Calculated properties

formula & system & functional & remark & result \\
\hline
Al substituting for Co at the coincidence interface of Si-terminated CoSi2(111) with bcc Ta(110) & one solute atom per 1.22 nm², with Ta strained 0.5% and -1.5% to fit a 5:8 surface-cell match at 24.7° rotation & DFT-r2SCAN & not checked against measurements; an idealized interface, with no sites tried inside the Ta; the conductor would break within itself first & ΔE$_{seg}$ (substitutional in bulk CoSi$_{2}$ → Ta fracture surface, negative means binding) -1.00 eV \\
W replacing Si at the coincidence-lattice interface between Si-terminated CoSi$_{2}$(111) and N-terminated TaN(0001) in the WC structure & 1 solute per 0.86 nm², 7:12 surface unit cell match, twist angle 10.9°, TaN strain -2.2% and -2.2% & DFT-r2SCAN & not checked against measurements; an idealized interface, with no sites tried inside the TaN; a lower structure may exist; the clean interface may be only metastable; the conductor would break within itself first; the fracture surfaces are metastable & impurity segregation energy to the cleaved TaN face from substitutional solution in bulk CoSi$_{2}$ (negative favours segregation) -0.37 eV \\